DFT results

1. Sc3CuZn3Si2 [P-62m]: PET-MAD-S 1.6 (machine-learned potential) (remark: without LO-TO splitting) highest optical phonon frequency at Γ 331 cm⁻¹
2. Mo3Pt [P2/m]: HSE12s electronic density of states near the Fermi level (within about 0.2 eV) 0.606 states/eV per atom, average Fermi velocity 4.927 10⁵ m/s
3. Fr3At2IBr3Cl3 [Cm]: r²SCAN conduction-band effective mass 0.86 m_e
4. ZrSi5N8 [R-3m]: r²SCAN mean atomic volume 9 Å³ per atom
5. ZrTaN2 [P-3m1]: PET-OMAD-S (machine-learned potential) (remark: without LO-TO splitting) highest optical phonon frequency at Γ 716 cm⁻¹
6. rhombohedral Sb [R-3m], +1% biaxial strain parallel to (11-20): LDA (remark: doubtful: the k-mesh, or the interpolation on it, may be too coarse) electronic density of states near the Fermi level (within about 0.2 eV) 0.076 states/eV per atom
7. InAl3P3As [P3m1]: LDA formation energy per atom -0.5 eV atom⁻¹
8. MgLaPd2Al [I-4m2]: HSE (remark: without LO-TO splitting) highest optical phonon frequency at Γ 295 cm⁻¹
9. CsIF6 [R-3m]: DD-RSH-CAM calculated band gap 7.9 eV
10. MgZn2S3 [P3m1]: GGA-PBEsol (remark: without LO-TO splitting) highest optical phonon frequency at Γ 399 cm⁻¹
11. Zr6AuGa [Pm-3]: GGA-PBEsol (remark: without LO-TO splitting) highest optical phonon frequency at Γ 250 cm⁻¹
12. LaInOSe2 [P4/nmm]: HSE mean atomic volume 23 Å³ per atom